Computed values

DFT-PBEsol predicts that orthorhombic Ag2SnS2Te [Cmc2_1] (ε = +1.5% along [100], all other strain components zero) has an elastic strain energy of 1.215 meV per atom and a tension-positive uniaxial stress of 1.040 GPa.